Calculated properties

Compound  System  Functional  Remark  Result
bare ruthenium(0001)  reaction RuCpEt(CO)2 → C9H9O2Ru* + H* (by C-H scission; RuCpEt(CO)2 = dicarbonyl(cyclopentadienyl)(ethyl)ruthenium) at a full inhibitor layer of bis(dimethylamino)dimethylsilane (bound by SiMe2(NMe2)2 → SiC6H17N2* + ½ H2; 1.9 per nm²), 1.57 nm² supercell  r²SCAN+rVV10  not checked against measurements; the inhibitors move aside, over an unknown barrier  reaction energy from the separated reactants to the adsorbed products -0.46 eV
conversion of surface-bound Al(CH3)3 and MoOCl4 into surface-bound Al(CH3)3Cl and MoOCl3 on Mo(110)  -  optB88-vdW//rev-vdW-DF2  this method puts whole depositions too far uphill; a pose with a barely broken bond is lower  energy of reaction with all species adsorbed separately -0.03 eV